Relaxed structures from a DFT study of the gas-phase addition MoO2Br2 + H2S → MoO(OH)(SH)Br2

They can include metastable forms and fragments. Learned potentials proposed many of the starting structures.

A free molecule (2 Br, 2 H, 1 Mo, 2 O and 1 S atoms, singlet), relaxed in ωB97X-D3(BJ):
8
pbc="F F F"
Mo -0.466 -0.309 0.213
Br -0.035 -1.779 -1.69
Br 0.047 -2.116 1.724
O -0.098 1.036 1.432
H 0.756 1.469 1.571
O -2.078 -0.116 0
S 0.82 1.235 -1.053
H 1.053 0.58 -2.196
